DFT results

crystal & space group & system & method & remark & result \\
\hline
InGa2As2Bi & P3m1 & - & PBE+D3(BJ) & - & DOS near E$_F$ (about ±0.2 eV) 0.195 states/eV per atom \\
SnCuO$_2$ & P4mm & two-dimensional crystal, 4 monolayers & DFT (r2SCAN) & doubtful & DOS near E$_F$ (about ±0.2 eV) 0.261 states/eV per atom \\
TiSi & Cmmm & - & DFT (PBE) & - & DOS near E$_F$ (about ±0.2 eV) 0.571 states/eV per atom; average electron speed at the Fermi level 4.663 10⁵ m/s \\
NiCu$_2$ & Immm & (010)-oriented surface, d$_{slab}$ = 3.5 Å & DFT (r2SCAN) & - & DOS near E$_F$ (about ±0.2 eV) 0.956 states/eV per atom \\
EuGe2-type CaSi$_2$ & - & - & LDA (VWN) & - & DOS near E$_F$ (about ±0.2 eV) 0.198 states/eV per atom; average electron speed at the Fermi level 6.397 10⁵ m/s \\
IrCu$_2$Al$_3$ & Cmmm & (100)-oriented surface, d$_{slab}$ = 8.4 Å & DFT (PBEsol) & - & DOS near E$_F$ (about ±0.2 eV) 0.270 states/eV per atom \\
NaHg$_2$ & P6/mmm & (10$\bar{1}$0)-oriented surface, d$_{slab}$ = 9.0 Å & PW91 & - & DOS near E$_F$ (about ±0.2 eV) 0.354 states/eV per atom \\
Ta$_2$Mo$_2$CN & I$\bar{4}$m2 & (100)-oriented surface, d$_{slab}$ = 4.3 Å & DFT (r2SCAN) & - & DOS near E$_F$ (about ±0.2 eV) 0.658 states/eV per atom \\
W2CoNi & Pmmm & (110) surface, 4.3 Å film & DFT (PBEsol) & - & DOS near E$_F$ (about ±0.2 eV) 1.241 states/eV per atom \\
Au$_2$Ag & Immm & (010)-oriented surface, d$_{slab}$ = 4.1 Å & DFT (LDA) & - & DOS near E$_F$ (about ±0.2 eV) 0.328 states/eV per atom \\
CoNiGeSi & P2$_1$ & - & DFT (PBEsol) & - & DOS near E$_F$ (about ±0.2 eV) 0.469 states/eV per atom \\
SnGe3 & C2/m & (001) surface, 21.4 Å film, hydrogen-capped & vdW-DF & doubtful & DOS near E$_F$ (about ±0.2 eV) 0.015 states/eV per atom \\
TiS & P$\bar{6}$m2 & (11$\bar{2}$0)-oriented surface, d$_{slab}$ = 11.3 Å & DFT (PBEsol) & - & DOS near E$_F$ (about ±0.2 eV) 0.830 states/eV per atom \\
Ru & - & (10$\bar{1}$0)-oriented surface, d$_{slab}$ = 14.0 Å & DFT (PBE) & - & DOS near E$_F$ (about ±0.2 eV) 1.233 states/eV per atom \\
RuCoAl$_2$ & P4/mmm & (110)-oriented surface, d$_{slab}$ = 8.2 Å & DFT (PBE) & - & DOS near E$_F$ (about ±0.2 eV) 0.926 states/eV per atom \\
HfTi$_2$ & - & film, in (100) orientation,, thickness ≈ 7 Å, indexed as {111} in the underlying cubic cell & DFT (PBEsol) & - & DOS near E$_F$ (about ±0.2 eV) 1.785 states/eV per atom \\
V$_2$Al$_5$ & P4/mbm & (100)-oriented surface, d$_{slab}$ = 13.4 Å & revPBE & - & DOS near E$_F$ (about ±0.2 eV) 0.855 states/eV per atom \\
α′-Ag$_3$In & Pm$\bar{3}$m & (111)-oriented surface, d$_{slab}$ = 7.3 Å & r2SCAN+D4 & - & DOS near E$_F$ (about ±0.2 eV) 0.407 states/eV per atom \\
HfTa$_2$Si$_6$ & C222 & (001)-oriented surface, d$_{slab}$ = 13.3 Å & WC & - & DOS near E$_F$ (about ±0.2 eV) 0.436 states/eV per atom \\
Pt$_2$AuAg & C2/m & (010)-oriented surface, d$_{slab}$ = 7.0 Å & WC & - & DOS near E$_F$ (about ±0.2 eV) 0.741 states/eV per atom \\
TiVGe4 & F222 & (110) surface, 8.5 Å film & DFT (PBEsol) & - & DOS near E$_F$ (about ±0.2 eV) 0.626 states/eV per atom; spin polarization ratio near the Fermi energy 9.81 %; largest on-site spin moment 1.207 μB \\
modified-fluorite RuO$_2$ & - & (001)-oriented surface, d$_{slab}$ = 7.2 Å & RPBE & - & DOS near E$_F$ (about ±0.2 eV) 0.515 states/eV per atom \\
Tl$_2$VCS & P$\bar{6}$m2 & (11$\bar{2}$0)-oriented surface, d$_{slab}$ = 6.8 Å & PW91 & - & DOS near E$_F$ (about ±0.2 eV) 0.496 states/eV per atom; spin polarization ratio near the Fermi energy 58.42 % \\
TaC & F-43m & (110) surface, 5.1 Å film & rev-vdW-DF2 & - & DOS near E$_F$ (about ±0.2 eV) 0.261 states/eV per atom \\